Calculated properties

DFT (r2SCAN) run on Au₃P₃H₄ [I2₁2₁2₁, no. 24] finished: atomic volume = 18.3 Å^3/atom
DFT (r2SCAN) run on TbNiAl₂ [Cmcm, no. 63] finished: atomic volume = 17.8 Å^3/atom
DFT (r2SCAN) run on RbAg₃Br₄ [I4̄2m, no. 121] finished: atomic volume = 30.1 Å^3/atom
DFT (r2SCAN) run on NaCuCdSe₂ [P3m1, no. 156] finished: atomic volume = 22.8 Å^3/atom